DFT results

DFT-LDA run on rhenium nitride tetrachloride [I4], substitutional Tc on the Re site, substituted fraction x = 1/4 finished: computed largest spacing between adjacent energy levels near the Fermi level = 1.107 eV, computed ε(lowest unoccupied) − ε(highest occupied) = 0.585 eV
HSE run on KNa5S6 [Amm2] finished: computed largest spacing between adjacent energy levels near the Fermi level = 1.937 eV, computed ε(lowest unoccupied) − ε(highest occupied) = 1.937 eV
DFT-LDA run on Sn2GeSiO8 [Cmm2] finished: computed largest spacing between adjacent energy levels near the Fermi level = 1.695 eV, computed ε(lowest unoccupied) − ε(highest occupied) = 1.695 eV
HSE06@PBE run on Cd3MgTe5Zn [Cm] finished: computed largest spacing between adjacent energy levels near the Fermi level = 1.932 eV, computed ε(lowest unoccupied) − ε(highest occupied) = 1.932 eV